Computed values

With HSE06 hybrid DFT, we obtain for Hf on Al's site in rhombohedral LaAlO3 (space group R-3c) (in its lowest form at each charge) (remark: rough, as the host's stress is far from linear; it may have changed its form; not checked against measurements) a change in defect formation energy at -2% biaxial strain in the (001) plane for charge state +1, with the Fermi level at the VBM of 661 meV.

Calculations on F on O's site next to Y on Al's site in α-Al2O3 (space group R-3c) (in its lowest form at each charge) with HSE06 hybrid DFT (remark: it may have changed its form; not checked against measurements) yield a change in defect formation energy at -2% biaxial strain in the (001) plane for charge state -1, with the Fermi level at the VBM of 1114 meV.

Calculations on Be(Ga)-Cl(O) in monoclinic Ga2O3 (lowest-energy configuration for each charge state) with HSE06 hybrid DFT (remark: the supercell may bias an open shell's anisotropy; a charge isn't stable at this strain; not checked against measurements) yield a change in defect formation energy at -2% biaxial strain in the (001) plane for charge state +1, with the Fermi level at the VBM of 37 meV.